Simulation summary

r2SCAN ΔSCF on r2SCAN+rVV10 geometries run on clean MgO(100) surface, surface Mg atom (bonded to 5 O, and to Cl of the adsorbate; 0.1 Å above the adsorbate-free surface's top heavy atom; one of 3 alike) beside intact adsorbed BCl3, θ = 0.71 nm⁻² (remark: its lab check passed, but had no case like this; its calibration, in a metal, may not carry over; a bond of the surface opens) finished: core-level Mg 2p3/2 binding energy (from the vacuum level of the adsorbate-free surface, calibrated to one measured line) = 54.08 eV